Calculated properties

monoclinic Sc₃Cd₃As₃SeS₂ in Cm was studied in SevenNet-l3i5 (machine-learned potential), where its transverse sound velocity vt of the polycrystalline aggregate equals 1.536 km s⁻¹ and its θD from the mean sound velocity equals 169.8 K.
Within PBEsol, monoclinic TiGeO₄ in C2/m is found to have a lowest zone-center optical phonon frequency (negative if imaginary) of 113.0 cm^-1, a directionally averaged lattice thermal conductivity κL at room temperature of 12.24 W/mK and a mean phonon thermal conductivity κph at room temperature, excluding phonon-isotope scattering of 12.35 W/mK.